DFT results

| compound | functional | remark | result |
|---|---|---|---|
| single Cu adatom on Mn-substituted Ru(0001) (Mn in 1/4 of the top layer) | PBEsol | not checked against measurements; the added element's arrangement is assumed | hopping diffusion barrier E_hop along the lowest-barrier direction 0.182 eV |
| single Ru adatom on Cu(111) covered by one pseudomorphic Zn layer | r2SCAN+rVV10 | not checked against measurements; the adatom is metastable, as it's lower once it enters or rearranges the surface; functionals disagree on its spin; the added element's arrangement is assumed | hopping diffusion barrier E_hop along the lowest-barrier direction 0.317 eV |
| isolated Co_ad on Ta(110) (biaxial tension, ε = 3%) | RPBE | not checked against measurements; functionals disagree on its spin | hopping diffusion barrier E_hop along the lowest-barrier direction 0.543 eV |
| a single Mo adatom on W(110) with Al in a quarter of its top layer | RPBE | not checked against measurements; the added element's arrangement is assumed | hopping diffusion barrier E_hop along the lowest-barrier direction 1.502 eV |
| a single Ru adatom on Mo(110) under 1.5% of biaxial tension | PBEsol | not checked against measurements | hopping diffusion barrier E_hop along the lowest-barrier direction 0.728 eV |
| single P adatom on a MoS2 monolayer | rev-vdW-DF2 | the same calculation in r2SCAN+rVV10 missed its lab check on barriers | hopping diffusion barrier E_hop along the lowest-barrier direction 0.480 eV |
| single Ru adatom on Mn-substituted Co(0001) (Mn in 1/4 of the top layer) | r2SCAN+rVV10 | not checked against measurements; functionals disagree on its spin; the added element's arrangement is assumed | hopping diffusion barrier E_hop along the lowest-barrier direction 1.173 eV; E_exch, barrier for swapping with a top-layer atom 1.532 eV |
| single Ge adatom on clean Si(100)-p(2×2) with buckled dimers | rev-vdW-DF2 | the same calculation in r2SCAN+rVV10 missed its lab check on barriers; probably depends on the cell's size | hopping diffusion barrier E_hop along the lowest-barrier direction 0.489 eV; hopping diffusion barrier along the second easiest direction 0.845 eV |
| single Mo atom adsorbed on clean TiN(100) | r2SCAN+rVV10 | this method missed its lab check on barriers; the program warned about an electronic state; functionals disagree on its spin | hopping diffusion barrier E_hop along the lowest-barrier direction 0.405 eV |
| a single W adatom on Ir(100) | r2SCAN+rVV10 | this method missed its lab check on barriers | hopping diffusion barrier E_hop along the lowest-barrier direction 1.739 eV; E_exch, barrier for swapping with a top-layer atom 0.973 eV |